formula & case & functional & remark & result \\
\hline
N on O's site near the interface of amorphous Al2O3 on amorphous InGaZn4O7 & 1.0 Å into the amorphous InGaZn4O7 from interface 1, at a site bonded to 1 Al + 2 Ga + 1 Zn & HSE06 & one site in one model; a metastable level; a nearby site is lower; a lower state of another sort isn't counted; includes a wider rearrangement of the stack; not converged with the cell's size; an unsure charge correction; this method missed its lab check; includes rebonding & vertical CTL (+4 → +5) referenced to the VBM of a-InGaZn$_{4}$O$_{7}$ -0.32 eV; relaxation energy after the vertical transition from charge +4 to +5 1.52 eV; mass-weighted displacement ΔQ between charge states +5 and +4 5.8 amu^½ Å \\
In on Hf's site near the interface of amorphous HfO2 on amorphous InGaZn4O7 & 2.0 Å into the amorphous HfO2 from interface 2, at a site bonded to 8 O & HSE06 & one site in one model; includes a wider rearrangement of the stack; not converged with the cell's size; this method missed its lab check; includes rebonding & vertical CTL (0 → -1) referenced to the VBM of a-InGaZn$_{4}$O$_{7}$ 3.15 eV; relaxation energy after the vertical transition from charge 0 to -1 1.79 eV; mass-weighted displacement ΔQ between charge states 0 and -1 12.7 amu^½ Å \\